Formula, Symmetry, System, Theory, Electron affinity χ [eV], experimental value
trigonal Ga3As2Sb, P3m1, "(11-20) surface plane, slab thickness = 4.1 Å", RPBE, 3.51, -
wurtzite zinc(II) sulfide, -, "(10-10) surface plane, slab thickness = 9.8 Å", optB86b-vdW, 3.84, "ZnS (cubic, F-43m): electron affinity 3.9 eV (298 K)"
monoclinic HfTiS4, Pc, "(010) surface plane, slab thickness = 18.6 Å", r²SCAN, 5.37, -
hexagonal magnesium sulphide (MgS), P6_3mc, "(10-10) surface plane, slab thickness = 6.9 Å", GGA-PBEsol, 3.22, -
orthorhombic Ga3AsSb2, Imm2, "(010) surface plane, slab thickness = 6.3 Å", r²SCAN, 4.68, -
CuInSe2, R3m, "(11-20) surface, 4.1 Å film", r²SCAN, 3.88, "CuInSe2 (chalcopyrite, I-42d): electron affinity 4.7 eV"
monoclinic Ga2Al3Sb5, Cm, "(11-20) surface plane, slab thickness = 8.7 Å", r²SCAN, 4.02, -
lonsdaleite (carbon), -, "(0001) surface plane, 6.2 Å slab, dangling bonds saturated with H", GGA-PBEsol, 0.90, -
orthorhombic InGaAlAs3, Imm2, "(100) surface plane, slab thickness = 4.2 Å", GGA-PBE, 3.75, -
In6Ga2Se5S3, -, ultrathin sheet, GGA-PBE, 4.47, -
Rb2SnF6, P-3m1, "(10-10) surface, 10.7 Å film", DFT-LDA, 2.50, -
rhombohedral Si2GeSn, R3m, "(11-20) surface plane, 8.2 Å slab, dangling bonds saturated with H", rSCAN, 3.34, -